Computed values

According to r2SCAN+rVV10 with HSE06 band edges, the cubic ZnS(100)/rhombohedral La4Ti3O12(10-14) heterointerface has a valence offset (film less substrate) of 1.50 eV and a conduction offset (film less substrate) of 0.41 eV. At the r2SCAN+rVV10 with HSE06 band edges level, Pnma YScO3(001) on P-4m2 AlInAs2(100) [zincblende (110)] shows a valence offset (film less substrate) of -3.39 eV and a conduction offset (film less substrate) of 1.52 eV. At the r2SCAN+rVV10 with HSE06 band edges level, the monoclinic Ga2Se3(010)/rhombohedral MgAl2Se4(0001) heterointerface shows a valence offset (film less substrate) of -0.36 eV and a conduction offset (film less substrate) of -0.26 eV. According to r2SCAN+rVV10 with HSE06 band edges, the tetragonal LaCuOSe(102)/orthorhombic ScAlN2(110) [wurtzite (10-10)] heterointerface has a valence offset (film less substrate) of 0.94 eV and a conduction offset (film less substrate) of -0.65 eV. According to r2SCAN+rVV10 with HSE06 band edges, the rhombohedral MgPSe3(0001)/hexagonal SrCuAs(10-12) heterointerface has a valence offset (film less substrate) of -2.45 eV and a conduction offset (film less substrate) of 0.03 eV. According to r2SCAN+rVV10 with HSE06 band edges, the orthorhombic Cs2S(001)/rhombohedral RbErO2(10-11) heterointerface (remark: 4f levels left out) has a valence offset (film less substrate) of 1.38 eV and a conduction offset (film less substrate) of -0.49 eV. According to r2SCAN+rVV10 with HSE06 band edges, the cubic BaF2(111)/tetragonal RbAlF4(001) heterointerface has a valence offset (film less substrate) of -1.36 eV and a conduction offset (film less substrate) of -2.18 eV. At the r2SCAN+rVV10 with HSE06 band edges level, the cubic InP(100)/orthorhombic Sr3Sn2O7(100) heterointerface shows a valence offset (film less substrate) of 2.44 eV and a conduction offset (film less substrate) of -0.31 eV. According to r2SCAN+rVV10 with HSE06 band edges, R-3m MgAl2Se4(0001) on P42/mnm MnF2(100) has a valence offset (film less substrate) of 1.86 eV and a conduction offset (film less substrate) of -1.00 eV. At the r2SCAN+rVV10 with HSE06 band edges level, the orthorhombic ThSe2(001)/monoclinic ZrMo2O8(20-1) heterointerface shows a valence offset (film less substrate) of 3.85 eV and a conduction offset (film less substrate) of 0.57 eV. At the r2SCAN+rVV10 with HSE06 band edges level, Ia-3 La2O3(110) on I4/mcm SrS2(100) shows a valence offset (film less substrate) of -1.86 eV and a conduction offset (film less substrate) of 0.67 eV. At the r2SCAN+rVV10 with HSE06 band edges level, the trigonal GaAsO4(01-12)/monoclinic TiS3(001) heterointerface shows a valence offset (film less substrate) of -2.37 eV and a conduction offset (film less substrate) of 1.86 eV. At the r2SCAN+rVV10 with HSE06 band edges level, the tetragonal CuPN2(101)/tetragonal LaSF(001) heterointerface shows a valence offset (film less substrate) of 0.46 eV and a conduction offset (film less substrate) of 1.39 eV. According to r2SCAN+rVV10 with HSE06 band edges, F-43m GaP(110) on P212121 BaSiO3(001) has a valence offset (film less substrate) of 3.33 eV and a conduction offset (film less substrate) of -0.92 eV. At the r2SCAN+rVV10 with HSE06 band edges level, the tetragonal AgInSe2(101)/rhombohedral BiI3(01-12) heterointerface shows a valence offset (film less substrate) of 1.01 eV. According to r2SCAN+rVV10 with HSE06 band edges, the tetragonal La2O2Te(102)/trigonal La2O2Se(01-11) heterointerface has a valence offset (film less substrate) of 1.18 eV and a conduction offset (film less substrate) of 0.53 eV.